DFT results

Task: estimate the MS0 result for chromium substituting for tungsten (Cr(W)) in Al5W (P6_322, No. 182) (1/6 substitution) (remark: doubtful: it includes the strain energy of another functional's geometry).
Answer: substitution energy 0.87 eV

Task: estimate the r²SCAN+SOC result for copper substituting for gold (Cu(Au)) in AuLiP2 (Cc, No. 9) (1/10 substitution) (remark: doubtful: it includes the strain energy of another functional's geometry).
Answer: substitution energy 0.63 eV

Q: What does DFT (r2SCAN) give for Ag substituting for Cu in Ti6RhCu (Fmmm) (1 in 4)?
A: The substitution energy is 0.54 eV.

Task: estimate the OFR2 result for F substituting for N in zinc-blende GaN (F-43m) (1 in 16) (remark: doubtful: it includes the strain energy of another functional's geometry).
Answer: substitution energy 0.58 eV

Q: What does DFT-PBEsol give for Al substituting for Ga in Sc4Rh2PtGa (R-3m) (1 in 4)?
A: The substitution energy is 0.41 eV.

Q: What does vdW-DF2 give for iridium substituting for vanadium (Ir(V)) in V2WO6 (P4_2/mnm, No. 136) (1/8 substitution) (remark: doubtful: it includes the strain energy of another functional's geometry)?
A: The substitution energy is 4.93 eV.

Task: estimate the DFT (r2SCAN) result for nitrogen substituting for boron (N(B)) (3-fold site) in Fe2CrMgB4 (Pmmm, No. 47) (1/16 substitution) (remark: doubtful: the cells may be in different spin or electronic states, so their differences needn't come from the stated change).
Answer: substitution energy 3.38 eV

Task: estimate the SevenNet-0 (machine-learned potential) result for calcium substituting for lanthanum (Ca(La)) (next to 12 La) in AuLa5 (P4/mmm, No. 123) (1/20 substitution).
Answer: substitution energy 0.26 eV

Task: estimate the r²SCAN-L result for Sb substituting for P in CaAuP (P63/mmc) (1 in 8).
Answer: substitution energy 0.53 eV

Task: estimate the MACE-MPA-0 (machine-learned potential) result for tellurium substituting for selenium (Te(Se)) (site 1 of 2) in SnLa6P2Se3 (P-1, No. 2) (1/9 substitution).
Answer: substitution energy 0.96 eV

Q: What does DFT-PBEsol give for sulfur substituting for nitrogen (S(N)) (site 2 of 5) in ordered In0.6Ga0.4N (Cm, No. 8) (1/15 substitution) (remark: doubtful)?
A: The substitution energy is 0.39 eV.

Task: estimate the hybrid DFT (HSE06) result for lead substituting for silicon (Pb(Si)) in ditantalum silicide (I4/mcm, No. 140) (1/8 substitution).
Answer: substitution energy 4.72 eV